DFT results

HSE06 predicts that vanadium (V, which isn't a vacancy) on Hf's site in monoclinic HfO2 (P21/c) (charge +2, spin 1/2, about C1 symmetry, nucleus: O with 3 Hf at 2.14 to 2.20 Å and 1 O at 2.44 Å, with the most spin) (remark: a lower, rearranged state exists) has a smallest-magnitude principal value of the ¹⁷O hyperfine tensor of 67.3 MHz, a ¹⁷O HFC principal value A$_{ii}$ (second largest in magnitude) of 68.1 MHz, a ¹⁷O principal hyperfine coupling constant (largest in magnitude) of -284 MHz and a core-polarization contribution to the ¹⁷O isotropic hyperfine coupling constant of 100 MHz.